Computed values

Formula; Symmetry; Case; Theory; E_vac − E_CBM [eV]
Ga3AlP2As2; Cm; (010) surface, 5.9 Å film; RPBE; 4.8
orthorhombic ZnSiN2; Pna21; (100) surface, 10.5 Å film; DFT-PBEsol; 3.6
ZnO; -; slab cut parallel to the (10-10) plane, thickness ≈ 11 Å, Mg substituted for the outermost Zn; WC; 3.8
tetragonal LiLaSb2; P4/nmm, tetragonal; (100) face, 6.5 Å thick film; DFT-PBEsol; 2.9
rhombohedral Bi2Te2S; R-3m, rhombohedral; nanosheet, 1 layer thick; DFT (LDA); 4.7
tetragonal Ga3As2P; I-4m2, tetragonal; (100) face, 10.0 Å thick film; DFT-PBE; 4.1
trigonal Tl2TiF6; P-3m1, trigonal; (11-20) face, 11.8 Å thick film; HSE03; 3.6
monoclinic ordered Ga0.5Al0.5N; Cm, monoclinic; (010) face, 6.3 Å thick film; HSE06@PBE; 3.2
CuPt-ordered Ga2AsSb; R3m; (11-20) surface, 4.2 Å film; WC; 3.7
trigonal In2GaAs3; P3m1, trigonal; (11-20) face, 6.3 Å thick film; optB88-vdW; 4.6
InGaAlP3; P3m1; (11-20) surface, 6.0 Å film; PBE0@PBE; 4.3
rhombohedral Li4PCl; R-3m, rhombohedral; (11-20) face, 6.3 Å thick film; DFT-PBEsol; 2.8
trigonal Hg3SSeTe; P3m1, trigonal; (11-20) face, 6.7 Å thick film; DFT-HSE06; 4.4
rhombohedral PbCdSe2; R-3m, rhombohedral; (11-20) face, 6.2 Å thick film; DFT-PBEsol; 4.4
orthorhombic Cs2S3; Cmc2_1, orthorhombic; (100) face, 7.8 Å thick film; DFT-PBE; 2.4
SnGe; Pmma; (001) surface, 6.3 Å film, hydrogen-capped; DFT-r2SCAN; 4.3